First-principles data

Na3DyBi2Se6 (C2/m) by hybrid DFT (HSE06) (remark: 4f levels left out) → calculated fundamental gap including spin–orbit effects 1.77 eV, calculated direct band gap with SOC 2.04 eV
tetradymite (Bi2Te2S) (R-3m) by r²SCAN + spin-orbit coupling (remark: The undoped crystal's own electrons and holes change the coefficient by 10 μV/K or more up to 10¹⁸ per cm³ at 300 K, up to 10¹⁹ at 600 K and up to 10²⁰ at 900 K, and the second set's often at heavier doping and lower temperature too. Those values, of which some even have their sign reversed, hang on the gap, and on giving electrons and holes the same relaxation time. r2SCAN usually makes a gap too narrow. HSE06 gives these bands a gap of 0.18 eV) → intrinsic σ/τ along c at 600 K 0.20 ×10¹⁸ per Ω m s